MGGAC gives the point defect Mg_Ge in alpha-PbO2-type GeO₂ (1 in 8) a total spin magnetic moment of the cell of 1.999 μ_B and a max. atomic spin moment m_s of 0.417 μ_B. r²SCAN predicts that In₁₆P₂CAs₁₃ (Amm2) has a calculated gap between the highest occupied and lowest unoccupied levels of 0.000 eV. r2SCAN+rVV10 gives a nanosheet of Bi₃SbS₂Te₄ (Pm) (1 layer) (remark: doubtful) an ionisation energy of 5.3 eV. HSE06 predicts that Mg₂Zn₄SSe₅ (P3m1) has a calculated width of the largest electronic gap close to E_F of 2.690 eV and a calculated gap between the highest occupied and lowest unoccupied levels of 2.690 eV.